We ran r²SCAN on a vacancy on an As site with H incorporated, near the interface of Al₂O₃ on GaAs(001) with Ga termination (1.7 Å deep in GaAs, from interface 1 at its cation-terminated top (001) face bordering Al₂O₃) (remark: one site in one model; one charge is only metastable; the passivant doesn't stay bonded at the defect; includes a wider rearrangement of the stack; its depth differs with its charge; the same calculation in HSE06 missed its lab check) and found that its (+4/+2) charge transition level above the VBM of GaAs is -0.72 eV, its (+3/+2) charge transition level above the VBM of GaAs is -1.53 eV and its (0/-1) charge transition level above the VBM of GaAs is 1.86 eV.